Calculated properties

monoclinic Tl₂RuCl₂Br₄(110) in C2/m, monoclinic (17.0 Å slab) was studied in r²SCAN, where its net spin moment equals 0.22 μB/atom.
Co on the Ir site in cubic Ti₆IrPd intermetallic in Pm-3, cubic (1 out of 4) was studied in SG4, where its DOS within ~0.4 eV of E_F equals 1.363 states/eV per atom.
FeCoPt in I4mm was studied in GGA-PBEsol, where its volume per atom equals 12.4 A^3/atom.
A sheet of HfZrS2Se2 in Cm (2 layers) was studied in r²SCAN+D3(BJ), where its hole effective mass (harmonic mean over directions) equals 0.235 m_0.
Within DFT-LDA, trigonal Ba₂SH₂(10-11) in P-3m1, trigonal (10.2 Å slab) is found to have a computed lowest direct bandgap of 2.338 eV.
BaMg2Te2S in Imm2 was studied in r²SCAN, where its mixing energy relative to BaMg₂S₃ and BaMg₂Te₃ in the Immm structure equals 38.56 meV per atom.
The (10-10) surface of LaScPt2Ge2 in P-3m1 (11.3 Å film) was studied in r²SCAN, where its DOS within ~0.2 eV of E_F equals 0.556 states/eV per atom.
Hf₂AlC MAX phase(10-10) in P6₃/mmc, hexagonal (8.4 Å slab) was studied in HSE, where its DOS within ~0.2 eV of E_F equals 0.387 states/eV per atom.
Within optB88-vdW, Mn on the Mo site in cubic Nb₃Mo intermetallic in Fm-3m, cubic (1 out of 8) is found to have a DOS within ~0.4 eV of E_F of 1.065 states/eV per atom.
A 2D sheet of orthorhombic AlOCl in Pca2₁, orthorhombic (2 monolayers) was studied in HSE06+D3, where its mean distance to the closest neighbouring atom equals 1.880 Å, its vertical distance between the top and bottom atoms equals 13.77 Å and its mean spacing of neighbouring layers equals 8.279 Å.
monoclinic Sc₂Co₃Sn₂ intermetallic in Cm, monoclinic was studied in r²SCAN, where its unit-cell parameter a equals 7.493 Å, its cell parameter along the b axis equals 4.327 Å, its lattice parameter c equals 7.449 Å, its density equals 7.357 g cm⁻³, its mean distance to the closest neighbouring atom equals 2.621 Å and its average distance from Co to its 11 nearest neighbors equals 2.749 Å.
Within r²SCAN, the neutral H interstitial in triclinic Zr₆B₂CS₃ in P-1, triclinic (periodic cell with 36 atoms) is found to have a maximum host-atom displacement of 0.067 Å.
Within GGA-PBEsol, a (0001) slab of Ag₃Cu intermetallic (ca. 9 Å thick, outermost silver exchanged for zinc) is found to have a computed band-gap energy of 0.00 eV.
Within PET-OMat-S (machine-learned potential), monoclinic LiMgCdScTe₄ in C2, monoclinic is found to have a mixing energy relative to LiCd₂ScTe₄ and LiMg₂ScTe₄ in the I-42m structure of 0.464 meV per atom.
Within r²SCAN, Ga on the Au site (12-fold site) in tetragonal Au₅SiSb in P4/mmm, tetragonal (1 out of 20) is found to have a unit-cell parameter a of 4.310 Å, a lattice parameter c of 7.107 Å, an average bond length at the dopant site (12 nearest neighbors) of 3.037 Å and a change in cell volume per atom of 0.345 %.
rhombohedral AgSb₂Te₄ in R-3m, rhombohedral was studied in rVV10, where its lowest optical-branch frequency at the BZ center (negative for an imaginary mode) equals 33.43 1/cm.
The (110) facet of cubic BaSrAgBi intermetallic in F-43m, cubic (11.5 Å slab) was studied in r²SCAN+SOC, where its ionization potential equals 2.91 eV.
Ge on the Sn site in tetragonal copper mercury tin telluride Cu₂HgSnTe₄ in I-42m, tetragonal (1 out of 4) was studied in GGA-PBEsol, where its computed ε(lowest unoccupied) − ε(highest occupied) equals 0.000 eV.
Nb3V5 in Cmmm was studied in r²SCAN, where its DOS within ~0.2 eV of E_F equals 1.343 states/eV per atom.
Within GGA-PBEsol, Cu on the Ni site (site 1 of 3) in hexagonal TaNi₇ intermetallic in P-6m2, hexagonal (1 out of 21) is found to have a DOS within ~0.4 eV of E_F of 1.292 states/eV per atom.
Within r²SCAN, hexagonal Sc₃RhNi₂Sn₃ intermetallic in P-62m, hexagonal is found to have a unit-cell parameter a of 7.292 Å, a lattice parameter c of 3.529 Å, a density of 7.268 g cm⁻³, a mean distance to the closest neighbouring atom of 2.721 Å and a separation of the closest pair of atoms of 2.646 Å.
Na substituting for Ta in TaS2 in R-3m (1 in 8) was studied in rev-vdW-DF2 (remark: doubtful: it includes the strain energy of another functional's geometry), where its substitution energy equals 2.66 eV.
triclinic palladium sulfide Pd₅S in P-1, triclinic was studied in DFT-LDA, where its DOS within ~0.4 eV of E_F equals 0.921 states/eV per atom.
Within rev-vdW-DF2, hexagonal Au₂Sn₃ intermetallic in P6₃/mmc, hexagonal is found to have a computed band-gap energy of 0.00 eV.
Sn substituting for Ge in InGeO3 in P-31m (1 in 6) was studied in r²SCANh, where its computed largest energy gap near the Fermi level equals 2.476 eV and its computed ε(lowest unoccupied) − ε(highest occupied) equals 2.476 eV.
orthorhombic ordered Sb₂Se₀.₅Te₂.₅(100) in Imm2, orthorhombic (4.3 Å slab) was studied in HSE, where its electron work function equals 4.07 eV.
Vanadium on the La site in hexagonal La₂O₃ (1 out of 18) was studied in GGA-PBEsol, where its substitution energy equals 4.18 eV.
Hf on the Sn site (6-fold site) in monoclinic tin oxide Sn₃O₄ in P2₁/c, monoclinic (1 out of 12) was studied in MS0 (remark: doubtful: it includes the strain energy of another functional's geometry), where its substitution energy equals -5.48 eV.
Cl on the O site (next to 2 Mn and 1 Pd) in a sheet of manganese palladium oxide MnPdO₄ (1 out of 24) was studied in GGA-PBEsol (remark: not the ground state; doubtful), where its ionization potential equals 6.53 eV.
Within r²SCAN, trigonal copper molybdenum nitride CuMo₇N₈ in P3m1, trigonal (two widely spaced dopants) is found to have a DOS within ~0.4 eV of E_F of 0.424 states/eV per atom and a defect–defect interaction energy (negative if attractive) of 0.173 eV.
Within GGA-PBEsol, a neutral Ni vacancy defect in tetragonal Fe₅Co₂Ni intermetallic in I4/mmm, tetragonal (periodic cell with 32 atoms) is found to have a DOS within ~0.4 eV of E_F of 0.812 states/eV per atom, a spin polarisation of the electronic states near the Fermi level of -45.88 %, a total spin moment m_s of the cell of 68.45 μB and a max. atomic spin moment m_s of 2.759 μB.
Within HSE, Sn on the Bi site in tetragonal Ba₂Bi intermetallic in I4/mmm, tetragonal (1 out of 10) is found to have a substitution energy of 0.77 eV.